Calculated properties

SnTi2NbS8 (P3m1)
functional: rVV10
incompressibility: 41 GPa

Ca6In2O (Fm-3m), -1% biaxial strain in the (110) plane
functional: r²SCAN+D3(BJ)-ATM
mean atomic volume: 26.6 A^3/atom

PtTiTaSe6 (Cm), under 2 GPa
functional: PBEsol+DMFT
highest long-lived on-site d-electron moment in the paramagnetic (PM) phase: 0.248 μB
maximum instantaneous local moment of a d shell: 1.520 μB
m*/m_band: 1.125

Cr3AgS8 (C2/m)
functional: HSE
calculated band gap Eg: 0.00 eV